Simulation summary

compound	space group	system	measured	theory	remark	result
Fe4Zr5Si3	No. 5	-	-	PBEsol	-	density 6.021 g/cm³; average nearest-neighbor distance 2.326 Å; lattice parameter a 10.09 Å; unit cell dimension b 8.760 Å; unit cell dimension c 5.434 Å; interaxial angle β in the conventional cell 118.7 °
La2PbI2	R-3m	+0.5% biaxial strain in the (001) plane	-	vdW-DF3-opt1	-	volume per atom 39.6 A^3/atom
LiHg2AlSe4	I-4	-	-	WC	-	effective mass of electrons 0.13 mₑ
KZnCl3	Pm-3m	-	-	SCAN+rVV10	-	volume per atom 22.9 A^3/atom
WMo3S4Se2Te2	P3m1	-	-	PET-OMat-S (machine-learned potential)	doubtful: it includes the strain energy of another functional's geometry	ΔEf -0.61 eV/atom
La2CdZnBi2O2	No. 115	-	-	PBEsol	without LO-TO splitting	top zone-centre optical mode 352 cm^-1
Ru3CoAgAl4	Fmm2	+3.6% biaxial strain in the (001) plane	-	PBEsol	-	magnetization M 0.25 μB/atom
H4FeNBr3	No. 173	-	-	HSE06	-	calculated electronic band gap 3.25 eV
C5H5FIN	No. 11	-	-	rVV10	-	ΔEf -0.30 eV/atom
RuAgF6	No. 163	5 GPa	-	HSE06	-	largest atomic spin magnetic moment 1.854 μB
Al7AsSb6	No. 119	-	-	MACE-MPA-0 (machine-learned potential)	without LO-TO splitting	top zone-centre optical mode 296 cm^-1
Al4NPAs2	No. 156	-	-	PET-OMAD-S (machine-learned potential)	-	volume per atom 18.9 A^3/atom
moncheite (PtTe2)	-	-	formation enthalpy -14 kcal/mol (298 K)	LDA	doubtful: it includes the strain energy of another functional's geometry	ΔEf -0.42 eV/atom
Zr3P4	No. 220	-	-	r2SCAN	-	volume per atom 17.6 A^3/atom
Ti3Si4C7	R3m	+2.4% biaxial strain in the (0001) plane	-	HLE16	doubtful	effective mass of electrons 1.01 mₑ
Gd2YMn4Sn4	Immm	-	-	HSE06	not the ground state; doubtful: it includes the strain energy of another functional's geometry	ΔEf -0.36 eV/atom
CoAu2SnIn	No. 156	-	-	vdW-DF	-	calculated electronic band gap 0.00 eV
CoNiGeSi3	No. 160	-	-	MACE-MPA-0 (machine-learned potential)	-	lowest zone-center optical phonon frequency (negative if imaginary) 85.57 cm^-1
Pb2Mg2SSe3	No. 99	-	-	r2SCAN	-	volume per atom 24.8 A^3/atom
Ta3NbSi2	No. 63	-	-	PET-OMAD-S (machine-learned potential)	-	lowest zone-center optical phonon frequency (negative if imaginary) 42.38 cm^-1
Ti5Pt3Ni2Ge5	No. 5	-	-	GW (G0W0@r2SCAN)	-	calculated min. direct gap 1.254 eV
C6H6O7	P212121	-	-	rVV10	-	mh* (harmonic average over directions) 8.077 mₑ
TaSiGe	No. 151	ε_[0001] = -2.4%, uniaxial	unstrained TaSiGe (phase not stated): band gap 0 eV (metallic, no gap)	HSE06	-	calculated electronic band gap 0.00 eV
CoNiCu4Al4	No. 8	-	-	WC	-	calculated electronic band gap 0.00 eV
LiCdInSe3	Cm	-	-	PBEsol+D3(BJ)	-	effective mass of electrons 0.14 mₑ
HfTiMo2O10	No. 2	ε_[001] = +1.6%, uniaxial	-	PBEsol	-	calculated min. direct gap 2.287 eV
AuCo2Sn2	No. 51	-	-	PBEsol	-	N(E) within ~0.2 eV of EF 0.661 states/eV per atom; spin polarization around the Fermi energy -16.50 %; largest atomic spin magnetic moment 0.398 μB
Ti2NbSb	No. 40	-	-	LDA	-	N(E) within ~0.2 eV of EF 1.469 states/eV per atom
C11H7AuIN	No. 2	4 GPa	-	revTPSS	-	calculated electronic band gap 2.28 eV
Zn3CdIr4Rh4Al4	No. 215	-	-	r2SCAN	doubtful	N(E) within ~0.4 eV of EF 0.294 states/eV per atom
BaSrPt2Pb6	Amm2	-	-	HSE06	-	volume per atom 29.5 A^3/atom
P2S3	No. 14	-	P2S3 (phase not stated): formation enthalpy -19.2 kcal/mol (relative to white phosphorus)	HSE06+D3(BJ)	doubtful: it includes the strain energy of another functional's geometry	ΔEf -0.26 eV/atom